Computed values

According to r2SCAN, GdV₆Sn₄ (R3̄m) has a largest atomic moment of 7.13 μB, a magnetisation of 0.36 T, a size of the spin polarisation at Fermi level of 3 % and a lead of parallel spins over the best other order of -33 meV per magnetic atom.
At the r2SCAN level, YAuSi (P6̄m2) shows a net moment of 0.00 μB/atom.
According to r2SCAN+rVV10, V₂NiBeC₂ (P4̄m2) has a volume of 8.3 Å³/atom.
According to r2SCAN, Fe3Ir4Be (P-3m1) has a density of 15.35 g/cm³, an energy above competing phases of 27 meV/atom, a cohesive energy of 6.05 eV/atom and a states at Fermi level of 0.28 per eV per atom.